Computed values

## PdFe2B (space group Cmcm)
GAM results
net spin moment: 1.30 μB per atom

## Co₂AuCu₂In intermetallic (space group #156), at 16 GPa
r2SCAN meta-GGA results
net spin moment: 0.43 μB per atom

## CaRh2O6 (space group P-31m)
PBEsol+SOC results
net spin moment: 0.25 μB per atom

## Ru₂Co₃PtAl₆ intermetallic (space group #123)
BLYP results
net spin moment: 0.04 μB per atom

## C₁₀H₈Cl₂CuI₂N₂ (space group #2), +1.5% uniaxial strain along [100]
HSEsol results
net spin moment: 0.04 μB per atom

## CrCo5 (space group Cmmm)
GGA-PBEsol results
remark: doubtful
net spin moment: 0.60 μB per atom

## TaCoSe₅ (tantalum cobalt selenide) (space group #63), on the lattice of TaCoTe5
r2SCAN meta-GGA results
net spin moment: 0.22 μB per atom

## Sr₃Fe₂O₄I₂ (space group #139)
r2SCAN meta-GGA results
net spin moment: 0.70 μB per atom

## Cs₂LiFeC₆N₆ (space group #225)
GGA-PBEsol results
net spin moment: 0.06 μB per atom

## Mg₄VO₅ (magnesium vanadium oxide) (space group #87), spins parallel
GGA-PBEsol results
net spin moment: 0.30 μB per atom

## NpSbSe (space group #129)
DFT-LDA results
net spin moment: 1.24 μB per atom

## Mn₃Fe₂Pt intermetallic (space group #156)
HSE06 hybrid DFT results
remark: not the ground state
net spin moment: 3.20 μB per atom

## LaCeNi₂Bi₂ intermetallic (space group #115)
PBEsol+SOC results
net spin moment: 0.13 μB per atom

## MnFe5CoNi (space group Immm), +1.5% biaxial strain in the (001) plane
GGA-PBEsol results
net spin moment: 2.05 μB per atom

## NiCuPt (space group Imma), at 4.5 GPa
HSE06 hybrid DFT results
net spin moment: 0.24 μB per atom

## nickel germanate (space group #227), at 7.5 GPa
PBEsol+SOC results
net spin moment: 0.57 μB per atom

## Gd₃SnC (gadolinium tin carbide) (space group #221)
HSE06 hybrid DFT results
net spin moment: 4.35 μB per atom

## manganese dihydride (space group #139), at 15 GPa
MS-B86bl results
remark: not the ground state
net spin moment: 0.00 μB per atom

## Fe5Co2Ni (space group R3m), +3.6% biaxial strain in the (0001) plane
HSE06 hybrid DFT results
net spin moment: 2.48 μB per atom

## Ba₂FeIrO₆ (barium iron iridium oxide) (space group #164)
PBE+U results
net spin moment: 0.08 μB per atom

## Sc₂IrCrO₈ (scandium iridium chromium oxide) (space group #65)
GGA-PBEsol results
net spin moment: 0.23 μB per atom

## cubic Laves phase YCo₂, -0.8% biaxial strain in the (111) plane
mBEEF results
net spin moment: 0.60 μB per atom
observed: unstrained YCo2 (amorphous): saturation moment per atom 1.07 μB (approximate, moment per Co atom)

## VPt₂S₆ (vanadium platinum sulfide) (space group #164)
rev-vdW-DF2 results
net spin moment: 0.12 μB per atom

## cesium tetrafluoromanganate(II) (space group #139)
vdW-DF results
net spin moment: 0.71 μB per atom